Computed values

crystal	space group	method	mean separation ⟨d⟩ between strontium and its 4 closest neighbors [Å]
ordered Ba0.25Sr0.75O	Amm2, No. 38	HSE06	2.429